Simulation summary

Calculations on Cs2CaPu3O12 in P-1 with r2SCAN+U yield an other spins edge below the valence band top of 0.39 eV and an other spins edge above the conduction band bottom of 0.13 eV.

Calculations on FeRuAlSi in F-43m with DFT (r2SCAN) yield a mean Bader basin volume (Fe) of 12.8 Å³, a mean Bader basin volume (Ru) of 19.1 Å³, a mean Bader basin volume (Al) of 4.3 Å³ and a mean Bader basin volume (Si) of 11.0 Å³.